Simulation summary

Calculations on the HfSSe-on-HfSe2 bilayer, AbC AbC stacked, with the HfSSe layer ordered Se-Hf-S upward (sites lettered from the bottom, anions in capitals, strained to a common lattice) with rev-vdW-DF2 (remark: not checked against measurements; sensitive to the choice of valence shells) yield an interlayer gap Δz between the interfacial atomic planes of 3.018 angstrom.

With r²SCAN+rVV10, we obtain for a bilayer of SnSSe (Se-Sn-S from the bottom) on ZrS2 in AbC AcB stacking (sites lettered from the bottom, anions in capitals, strained to a common lattice) (remark: not checked against measurements) an interlayer gap Δz between the interfacial atomic planes of 3.088 angstrom, a Δφ (electrostatic potential in vacuum, above minus below) of -235.7 mV, a rigid-layer shear mode frequency of 17.6 1/cm, a wavenumber of the rigid-layer breathing mode of 34.5 1/cm and a sheet density of electrons donated by the lower layer to the upper layer of -1.51 ×10¹² cm⁻².